Formula	Space group	Functional	Remark	Result
HgCrO(PO4)	C2/c	the RPA on the spins' coupling (on r2SCAN+U's orbitals)	-	lead of parallel spins by the RPA -22 meV per magnetic atom; coupling across one anion by the RPA -11.0 meV
CoPtF6	No. 148	the RPA on the spins' coupling (on r2SCAN+U's orbitals)	too small to rank the orders	lead of parallel spins by the RPA 0.0 meV per magnetic atom
orthorhombic Mn3V2O8	-	the RPA on the spins' coupling (on r2SCAN+U's orbitals)	-	lead of parallel spins by the RPA -23 meV per magnetic atom
MgCrVO4	No. 74	the RPA on the spins' coupling (on r2SCAN+U's orbitals)	-	lead of parallel spins by the RPA -28 meV per magnetic atom
Y3VO6	No. 36	the RPA on the spins' coupling (on r2SCAN+U's orbitals)	too small to rank the orders	lead of parallel spins by the RPA 0.0 meV per magnetic atom
Ba2FeO3Br	P4/nmm	the RPA on the spins' coupling (on r2SCAN+U's orbitals)	-	lead of parallel spins by the RPA -132 meV per magnetic atom; coupling across one anion by the RPA -33.1 meV
LuVO3	Pnma	the RPA on the spins' coupling (on r2SCAN+U's orbitals)	too small to rank the orders	lead of parallel spins by the RPA 2 meV per magnetic atom
Mn2SiO4	No. 62	the RPA on the spins' coupling (on r2SCAN+U's orbitals)	-	lead of parallel spins by the RPA -20 meV per magnetic atom